Computed values

1. interstitial oxygen close to the interface of o-Hf0.5Zr0.5O2(100) with amorphous SiO2, 4.8 Å into the amorphous SiO2 from interface 1, bonded to 2 Si at charge 0, bonded to 2 Si at charge -2: HSE06 hybrid DFT (remark: one site in one model; the defect moves or rebonds away from this site; its depth differs with its charge; this method missed its lab check) isotropic HFCC (17O) of the atom with the largest spin population, charge state -1 -49.5 MHz
2. an N dangling bond (backed by three Ga) with added F near the interface of SiO2 on the polar faces of GaN, 1.1 Å into the GaN from interface 2, the N face, (000-1), of GaN against SiO2: HSE06 hybrid DFT (remark: one site in one model; this method missed its lab check) isotropic HFCC (17O) of the atom with the largest spin population, charge state +1 -45.9 MHz
3. Zn substituting for Si near the a-SiO2/a-InGaZnO4 interface, 1.0 Å into the amorphous SiO2 from interface 1, at a site bonded to 4 O: HSE06 hybrid DFT (remark: one site in one model; this method missed its lab check) isotropic HFCC (17O) of the atom with the largest spin population, charge state +1 -53.4 MHz
4. interstitial oxygen near the interface between amorphous HfO2 and monolayer MoS2, 3.7 Å into the amorphous HfO2 from interface 2, bonded to 1 Hf + 1 O at charge +1, bonded to 3 Hf at charge -2: HSE06+D3(BJ) (remark: one site in one model; its depth differs with its charge; this method missed its lab check) isotropic HFCC (17O) of the atom with the largest spin population, charge state -1 -47.9 MHz
5. interstitial O near the a-ZrO2/a-Al2O3 interface, 4.3 Å into the amorphous ZrO2 from interface 1, bonded to 1 O + 2 Zr at charge +2, bonded to 3 Zr at charge -2: HSE06 hybrid DFT (remark: one site in one model; its depth differs with its charge; this method missed its lab check) isotropic HFCC (17O) of the atom with the largest spin population, charge state +1 -52.1 MHz
6. Al replacing Si near the interface of SiO2 on the polar Al0.25Ga0.75N surfaces, 2.4 Å into the amorphous SiO2 from interface 1, the metal face, (0001), of Al0.25Ga0.75N against SiO2, at a site bonded to 4 O: HSE06 hybrid DFT (remark: one site in one model; this method missed its lab check) isotropic HFCC (17O) of the atom with the largest spin population, charge state 0 -40.3 MHz
7. interstitial O near the interface of amorphous Al2O3 on amorphous In3GaZn2O8, 1.4 Å into the amorphous Al2O3 from interface 2, bonded to 1 Al + 2 O at charge +2, bonded to 3 Al + 1 In at charge -2: HSE06 hybrid DFT (remark: one site in one model; this method missed its lab check) isotropic HFCC (17O) of the atom with the largest spin population, charge state -1 -49.5 MHz
8. interstitial O near the interface of amorphous Al2O3 on amorphous InGaZnO4, 4.1 Å into the amorphous InGaZnO4 from interface 2, bonded to 1 Ga + 1 O + 1 Zn at charge 0, bonded to 1 Al + 2 In + 1 Zn at charge -2: HSE06 hybrid DFT (remark: one site in one model; its depth differs with its charge; this method missed its lab check) isotropic HFCC (17O) of the atom with the largest spin population, charge state -1 -41.1 MHz
9. interstitial O near the SiO2/Si(110) interface, 4.8 Å into the amorphous SiO2 from interface 1, bonded to 2 Si at charge 0, bonded to 2 Si at charge -2: HSE06 hybrid DFT (remark: one site in one model; the defect moves or rebonds away from this site; its depth differs with its charge; this method missed its lab check) isotropic HFCC (17O) of the atom with the largest spin population, charge state -1 -18.0 MHz
10. interstitial O near the interface of amorphous Al2O3 on β-Ga2O3(-201), 3.1 Å into the amorphous Al2O3 from interface 1, bonded to 2 Al + 1 O at charge +2, bonded to 3 Al at charge -2: HSE06 hybrid DFT (remark: one site in one model; its depth differs with its charge; this method missed its lab check) isotropic HFCC (17O) of the atom with the largest spin population, charge state +1 -52.0 MHz
11. Si on Hf's site near the interface of monoclinic HfO2(001) on amorphous SiO2, 1.3 Å into the monoclinic HfO2 from interface 1, at a site bonded to 7 O: HSE06 hybrid DFT (remark: one site in one model; this method missed its lab check) isotropic HFCC (17O) of the atom with the largest spin population, charge state +1 -61.0 MHz
12. interstitial O near the a-HfO2/a-Al2O3 interface, 3.2 Å into the amorphous HfO2 from interface 2, bonded to 1 Al + 1 Hf + 1 O at charge +2, bonded to 1 Al + 2 Hf at charge -2: HSE06 hybrid DFT (remark: one site in one model; this method missed its lab check) isotropic HFCC (17O) of the atom with the largest spin population, charge state +1 -49.0 MHz